Within LDA (VWN), AuSn in P21/m (remark: doubtful: it includes the strain energy of another functional's geometry) is found to have an energy relative to the P63/mmc phase of 30.88 meV/atom.